DFT results

CuMn3O4 [C2/m] by LDA+U => spin-spiral wave vector magnitude q from the generalized Bloch theorem 471 ° per nm
Cd3IrO6 [R3] by LDA+U => spin-spiral wave vector magnitude q from the generalized Bloch theorem 231 ° per nm
FeGaO3 [C2/m] by LDA+U => spin-spiral wave vector magnitude q from the generalized Bloch theorem 320 ° per nm
Sr3MnAsF5 [P63mc] by LDA+U => spin-spiral wave vector magnitude q from the generalized Bloch theorem 572 ° per nm
TiNiSi-type MnNiGe by LDA => spin-spiral wave vector magnitude q from the generalized Bloch theorem 0 ° per nm
Y2MnNi2Ge5 [Ibam] by LDA => spin-spiral wave vector magnitude q from the generalized Bloch theorem 0 ° per nm
Fe2MoO6 [R3m] by LDA+U => spin-spiral wave vector magnitude q from the generalized Bloch theorem 366 ° per nm
tetragonal Heusler Pt2MnGa by LDA => spin-spiral wave vector magnitude q from the generalized Bloch theorem 91 ° per nm
WCo2Pt [I-4m2] by LDA => spin-spiral wave vector magnitude q from the generalized Bloch theorem 0 ° per nm
VO2 [I41/amd] by LDA+U => spin-spiral wave vector magnitude q from the generalized Bloch theorem 0 ° per nm
Fe2AlMoO6 [R3] by LDA+U => spin-spiral wave vector magnitude q from the generalized Bloch theorem 172 ° per nm
CoIr [I41/amd] by LDA => spin-spiral wave vector magnitude q from the generalized Bloch theorem 0 ° per nm